Simulation summary

formula & method & remark & result \\
\hline
KNbO$_{3}$/Ag$_{0.5}$K$_{0.5}$TaO$_{3}$, coherently strained to (001)-oriented KNbO$_{3}$ & a dielectric-dependent hybrid+SOC & - & valence band offset ΔE$_{v}$ (positive if lower in Ag0.5K0.5TaO3) -0.0629 eV; theoretical band gap of KNbO$_{3}$ 2.89 eV; theoretical band gap of Ag0.5K0.5TaO3 3.58 eV \\
BaTiO$_{3}$/Sr$_{0.5}$Ba$_{0.5}$TiO$_{3}$, coherently strained to (001)-oriented SrTiO$_{3}$ & a dielectric-dependent hybrid+SOC & - & valence band offset ΔE$_{v}$ (positive if lower in Sr0.5Ba0.5TiO3) 0.0175 eV; theoretical band gap of BaTiO$_{3}$ 3.20 eV; theoretical band gap of Sr0.5Ba0.5TiO3 3.30 eV \\
β-Ga$_{2}$O$_{3}$/β-AlGa$_{0.75}$In$_{0.25}$O$_{3}$, coherently strained to (010)-oriented β-Al$_{0.5}$In$_{0.5}$GaO$_{3}$ & a dielectric-dependent hybrid+SOC & this method failed a lab check: barrier for holes & valence band offset ΔE$_{v}$ (positive if lower in β-AlGa0.75In0.25O3) 0.107 eV \\
β-Al0.5In0.5GaO3/β-In0.5Ga1.5O3 on β-Al0.25In0.5Ga1.25O3(010) & a dielectric-dependent hybrid+SOC & this method failed a lab check: barrier for holes & valence band offset ΔE$_{v}$ (positive if lower in β-In$_{0.5}$Ga$_{1.5}$O$_{3}$) 0.125 eV \\
GaAs/Ge$_{0.90625}$Si$_{0.09375}$, coherently strained to (110)-oriented GaAs & HSE06+SOC & - & valence band offset ΔE$_{v}$ (positive if lower in Ge0.90625Si0.09375) -0.533 eV; theoretical band gap of GaAs 1.30 eV; theoretical band gap of Ge0.90625Si0.09375 0.745 eV \\
In$_{0.25}$Al$_{0.25}$Ga$_{0.5}$As/Zn$_{0.125}$Mg$_{0.875}$S$_{0.0625}$Se$_{0.9375}$, coherently strained to (110)-oriented In$_{0.25}$Ga$_{0.75}$As & HSE06+SOC & - & valence band offset ΔE$_{v}$ (positive if lower in Zn$_{0.125}$Mg$_{0.875}$S$_{0.0625}$Se$_{0.9375}$) 1.65 eV; theoretical band gap of In$_{0.25}$Al$_{0.25}$Ga$_{0.5}$As 1.31 eV; theoretical band gap of Zn$_{0.125}$Mg$_{0.875}$S$_{0.0625}$Se$_{0.9375}$ 3.32 eV \\
BiAl0.75Lu0.25O3/KNb0.25Sb0.75O3 on KNb0.25Sb0.75O3(001) & a dielectric-dependent hybrid+SOC & - & valence band offset ΔE$_{v}$ (positive if lower in KNb$_{0.25}$Sb$_{0.75}$O$_{3}$) 0.881 eV; theoretical band gap of BiAl$_{0.75}$Lu$_{0.25}$O$_{3}$ 3.07 eV; theoretical band gap of KNb$_{0.25}$Sb$_{0.75}$O$_{3}$ 3.20 eV \\
KTaO$_{3}$/LaScO$_{3}$, coherently strained to (001)-oriented PbSnO$_{3}$ & a dielectric-dependent hybrid+SOC & - & valence band offset ΔE$_{v}$ (positive if lower in LaScO$_{3}$) 0.0891 eV; theoretical band gap of KTaO$_{3}$ 3.60 eV; theoretical band gap of LaScO$_{3}$ 6.15 eV \\